DFT results

gaseous Co(CH3N(CH3)NH)(acac) (acac: acetylacetonate) was studied in PBE0-D3(BJ)//ωB97X-D3(BJ) (remark: a ground state's spin is unsure), where its E(S = 1/2) − E(S = 3/2) equals 7.1 kJ mol⁻¹.
gaseous Co(CH3N(CH3)NH)Cl was studied in PBE0-D3(BJ)//ωB97X-D3(BJ), where its E(S = 1/2) − E(S = 3/2) equals 32.5 kJ mol⁻¹.